First-principles data

C3HfZr2 (space group P-3m1, trigonal), lattice fixed to that of HfTa2C3; WC; density of states within about 0.2 eV of the Fermi level 0.139 states/eV per atom
CuNiRu (space group Fmm2, orthorhombic); DFT-PBE; density 9.822 g/cm³; mean distance to the nearest neighbour 2.488 Å; lattice constant a 2.712 Å; lattice constant b 4.315 Å; lattice constant c 12.91 Å; mean distance from the Ru site to its 14 nearest neighbours 2.731 Å
Ag2Cr6NaO12 (space group P-3, trigonal); PBE+U; largest spin moment on one atom 2.840 μB
HfO4Zr (space group P-4m2, tetragonal), ε_biax = +2.4% in the (001) plane; DFT-PBE; strain normal to the (001) plane -0.834 %
AlIn2P3 (space group I-4m2, tetragonal); PET-MAD-S 1.6 (machine-learned potential); shear modulus (Hill average) 35.79 GPa; Young's modulus (Hill average) 91.60 GPa; elastic constant C11 123.8 GPa; elastic constant C12 30.34 GPa; elastic constant C13 53.64 GPa; elastic constant C33 100.2 GPa
MoTi (space group Cmmm, orthorhombic); DFT-PBE; density 7.494 g/cm³; mean distance to the nearest neighbour 2.674 Å; lattice constant a 3.175 Å; lattice constant b 4.665 Å; lattice constant c 4.303 Å; mean distance from the Ti site to its 8 nearest neighbours 2.748 Å
Ba2TiSnO6 (space group Fm-3m); DFT-PBEsol; lattice constant a 8.103 Å; density 6.707 g/cm³; mean distance to the nearest neighbour 2.164 Å; shortest distance from Ti to its first shell of neighbours 1.977 Å; longest distance from Ti to its first shell of neighbours 1.977 Å
Sb4Bi3Br3 (space group C2/m); PET-OMat-S (machine-learned potential); volume 35.2 Å³ per atom
Ca2HfO4 (space group Pbam, orthorhombic); BLYP; mean electron effective mass 0.70 electron masses
CaFe2ZrO6 (space group R32); MACE-MPA-0 (machine-learned potential); lowest optical phonon at the zone centre (negative if imaginary) -241.2 cm⁻¹
KCaZrTaO6 (space group F-43m); AM05; mean electron effective mass 0.45 electron masses
PdPtW (space group Imm2, orthorhombic), -3.6% (001) biaxial strain, out-of-plane dimension fixed; DFT-PBEsol; mean distance to the nearest neighbour 2.657 Å; shortest distance from W to its first shell of neighbours 2.657 Å; longest distance from W to its first shell of neighbours 2.760 Å
TiSn4S10 (space group P-3m1); DFT (LDA); hole mass (harmonic mean over directions) 1.242 m_e
SSeTeZn3 (space group P3m1, trigonal), ε_biax = -1.5% in the (0001) plane; GW (G0W0@PBE); theoretical smallest direct gap 0.890 eV
O6SnSrTi2 (space group I-42m, tetragonal); MACE-MPA-0 (machine-learned potential); volume 12.3 Å³ per atom
Ge2N8SiSn3 (space group Pm, monoclinic), ε_biax = -2% in the (001) plane; DFT-r2SCAN; energy relative to the unstrained cell 9.295 meV/atom; mean in-plane stress, positive in tension -5.096 GPa